Q: What does WC give for tetragonal InCuO2 (space group P4mm)?
A: The theoretical energy gap is 0.00 eV.

Task: estimate the DFT-r2SCAN result for trigonal Zn3Se2Te (space group P-3m1).
Answer: cell volume per atom 20.3 Å^3/atom

Q: What does DFT (LDA) give for monoclinic Pt3ZrSe8 (space group P2/m) (+1.6% equibiaxial strain in (001))?
A: The DOS within ~0.4 eV of E_F is 0.296 states/eV per atom.

Q: What does DFT (LDA) give for cubic NbKO3?
A: The min. optical phonon freq. at Γ (imag. as negative) is -135.7 cm-1.